First-principles data

Ag5Cu3 (I4mm, no. 107) was studied in HSE, where its volume equals 15.6 Å³/atom.